Calculated properties

## (112̄0)-oriented Pb₂SnSTe₂ surface [P3̄m1], 8.8-Å-thick slab
LDA results
remark: doubtful: it includes the strain energy of another functional's geometry
surface energy: 0.41 J/m2

## (112̄0)-oriented PdCu₂Sn₂ surface [P6̄m2], 6.6-Å-thick slab
PET-OMat-S (machine-learned potential) results
surface energy: 0.69 J/m2